DFT results

- cubic LiRuGa₂(110) [Fm3̄m, no. 225], 10.7-Å-thick slab: GGA-PBE specific surface energy 1.0 J m⁻²
- orthorhombic ordered W₀.₅Mo₀.₅(010) [Cmmm, no. 65], 13.4-Å-thick slab: LDA DOS near EF (about ±0.2 eV) 0.704 states/eV per atom
- cuprite-type Ag₂O(111) [Pn3̄m, no. 224], 10.7-Å-thick slab: r²SCAN specific surface energy 0.7 J m⁻²
- TaNb2P3 [P-6m2], V substituting for Nb, 1 in 8: GGA-PBEsol (remark: doubtful: it includes the strain energy of another functional's geometry) substitution energy E_sub 0.6 eV
- GeBi2Se4 [R3m], Li substituting for Ge, 1 in 4: PET-OMat-S (machine-learned potential) (remark: doubtful: it includes the strain energy of another functional's geometry) substitution energy E_sub -1.3 eV
- MoAlB MAB phase [Cmcm], neutral Al vacancy, 30-atom cell: r²SCAN DOS near EF (about ±0.4 eV) 0.228 states/eV per atom
- orthorhombic NbW₂MoSi₈(010) [Cmmm, no. 65], 7.9-Å-thick slab: GGA-PBE work function Φ 4.5 eV
- monoclinic SiC [Cm, no. 8]: GGA-PBEsol unit-cell edge length a 16.17 angstrom, cell parameter along the b axis 3.085 angstrom, unit-cell parameter c 5.430 angstrom, angle β between the conventional lattice vectors a and c 109.2 degrees
- trigonal HfZrCN [P3m1, no. 156], neutral carbon vacancy, 36-atom host supercell, chemical potentials taken from the elemental phases: PET-OMat-S (machine-learned potential) defect formation enthalpy ΔHf 1.0 eV
- CdO [F-43m], (110) surface, 7.2 Å film: GGA-PBE VBM depth below vacuum 5.7 eV
- tetragonal InAl₂PAs₂ [I4̄m2, no. 119]: GGA-PBEsol unit-cell edge length a 4.058 angstrom, unit-cell parameter c 17.19 angstrom, mass per unit volume 4.102 g/cm³, mean distance to the closest neighbouring atom 2.455 angstrom, shortest interatomic distance 2.410 angstrom
- orthorhombic BaTiO₃ [Amm2, no. 38], neutral oxygen vacancy (next to 1 Ti), 30-atom supercell at -1.6% (001) epitaxial strain: GGA-PBEsol largest atomic shift in the host crystal 0.270 angstrom